[r2SCAN] trigonal Zr2S3Se (P-3m1): reciprocal of the direction-averaged inverse hole effective mass = 0.728 m0
[LDA (VWN)] Ta2NbAsN2 (Amm2): N(E) within ~0.2 eV of EF = 0.089 states/eV per atom
[BEEF-vdW] rhombohedral La2CoSn (R3m) (remark: doubtful: the average over energy may be far from the value at the Fermi level itself, and can even change the other way): N(E) within ~0.2 eV of EF = 0.989 states/eV per atom
[r2SCAN] rhombohedral CsKYInCl6 (R3): ρ_calc = 2.853 g/cc, mean NN distance = 2.823 Å, a-axis length = 8.040 Å, lattice parameter c = 18.35 Å, Y-site bond length averaged over the 6 nearest neighbours = 2.643 Å
[r2SCAN] orthorhombic NbRuIrCo (Pmmm): mean atomic volume = 14 Å3/atom
[OFR2] orthorhombic Lu4Se3O4 (Amm2): me* = 0.13 m0
[evGW0@r2SCAN] orthorhombic TaBiV2O10 (Amm2), using the TaNbV2O10 cell parameters: calculated direct band gap = 2.732 eV
[LDA] tetragonal HfCuGa2 (P4/mmm): N(E) within ~0.2 eV of EF = 0.312 states/eV per atom, ⟨vF⟩ = 6.765 10⁵ m/s
[r2SCAN+rVV10] tetragonal NiSe (P42/mmc): N(E) within ~0.4 eV of EF = 0.675 states/eV per atom
[PBEsol] orthorhombic NbAgCo2Ni2 (Imm2): ΔE_mix vs. F-43m NbAgCo4 and F-43m NbAgNi4 = 12.86 meV/atom, Poisson's ratio (Hill) = 0.292, polycrystalline longitudinal sound velocity = 6.075 km s⁻¹, polycrystalline shear wave velocity = 3.293 km s⁻¹, θD from the mean sound velocity = 475.2 K
[r2SCAN] monoclinic BaSrCa3O5 (Cm): calculated band gap = 3.5 eV
[r2SCAN] tetragonal Zr2N (P42/mnm): N(E) within ~0.2 eV of EF = 0.435 states/eV per atom